Computed values

1. amorphous InGaZnO$_{4}$ cooled from the melt at 3 K/ps, O atom (bonded to 2 Ga and 1 Zn; to 3 Ga and 1 Zn without the defect; 3.02 Å from the defect) at an O vacancy holding one H (charge +1; as H on metal; the missing O was bonded to 1 Ga and 3 Zn; nearest metals Ga at 1.8 Å, Zn at 1.9 Å, Zn at 2.9 Å, Zn at 3.1 Å and Ga at 3.3 Å): r²SCAN (remark: such values missed their lab check; a learned potential made the glass; includes a lasting rearrangement of the glass; the sign means little, as η is near 1) ¹⁷O C_Q 3.75 MHz, quadrupole asymmetry parameter η 0.96